Calculated properties

We ran N12 on CaTaNi4Pd2 (P-4m2) and found that its N(E) within ~0.4 eV of E_F is 0.735 states/eV per atom and its excess enthalpy over a mechanical mixture of P4/mmm CaTaPd₆ and P4/mmm CaTaNi₆ is 23.60 meV atom⁻¹. We ran GGA-PBEsol on a neutral Ti-site vacancy in trigonal titanium vanadium nitride TiVN (No. 156) (27-atom simulation cell) and found that its N(E) within ~0.4 eV of E_F is 0.674 states/eV per atom. When a neutral Li antisite on the Al site in cubic Li₂PtAl intermetallic (No. 216) (64-atom simulation cell) is calculated with HSE03 (remark: doubtful), the N(E) within ~0.4 eV of E_F is 0.314 states/eV per atom. We ran GGA-PBEsol on monoclinic hafnium cobalt nickel silicide Hf₃Co₂Ni₄Si₆ (No. 12) and found that its N(E) within ~0.4 eV of E_F is 0.619 states/eV per atom, its spin polarization ratio near the Fermi energy is -3.97 % and its maximum spin magnetic moment on a single atom is 0.363 μ_B.